First-principles data

At the DFT-r2SCAN level, ordered AlTe₀.₅Se₀.₅ (P4/mmm) shows an energy of formation of 0.1 eV per atom.

At the DFT-r2SCAN level, BeIn2P2S (P-6m2) shows an energy of formation of -0.2 eV per atom.

At the r2SCAN+rVV10 level, InGaAsSb (Cm) shows an energy of formation of -0.2 eV per atom.

At the optB88-vdW level, TaNb3S8 (P-6m2) shows an energy of formation of -1.3 eV per atom.

According to DFT-PBEsol, VMoH (Cm) has an energy of formation of -0.1 eV per atom.

At the DFT-PBEsol level, ordered Sn₁.₅Ge₁.₅N₄ (Imm2) (remark: doubtful) shows an energy of formation of 0.1 eV per atom.

At the DFT-PBEsol level, Tl₅InBi₆ (I4/mmm) shows an energy of formation of 0.0 eV per atom.

At the DFT (LDA) level, In₃P₂As (P3m1) (ordered P3m1 structure with 17% unlike-atom pairs) shows an energy of formation of -0.2 eV per atom.

At the TPSS level, Ti₄CN₃ (Cmmm) (remark: doubtful: it includes the strain energy of another functional's geometry) shows an energy of formation of -1.6 eV per atom.

At the PBE+rVV10L level, ZrNi2 (Fd-3m) (remark: doubtful: it includes the strain energy of another functional's geometry) shows an energy of formation of -0.4 eV per atom.

At the rev-vdW-DF2 level, AlBNP (Cm) shows an energy of formation of -0.4 eV per atom.

According to MACE-MPA-0 (machine-learned potential), CrFe2Al (Fm-3m) has an energy of formation of -0.2 eV per atom.